Ca3(PO4)2 (P21/c): calculated and measured properties

### Formation energy
| source | value | notes |
|---|---|---|
| r2SCAN meta-GGA | -3.11 eV/atom | calculated |
| expt. | -4137.6 kJ/mol, or -3.2987 eV/atom | formation enthalpy, α, 298 K |
| expt. | -4126 kJ/mol, or -3.289 eV/atom | formation enthalpy, α, 298 K |

### Young's modulus
| source | value | notes |
|---|---|---|
| r2SCAN meta-GGA | 84 GPa | calculated |
| expt. | 87.1 GPa | α, ceramic, 298 K, sintered at 1500 C, about 88% dense, ultrasonic velocity |

### Density
| source | value | notes |
|---|---|---|
| r2SCAN meta-GGA | 2.53 g/cm³ | calculated |
| expt. | 2.814 g/cm³ | α, directly measured, not X-ray |
| expt. | 2.863 g/cm³ | α, X-ray lattice parameters |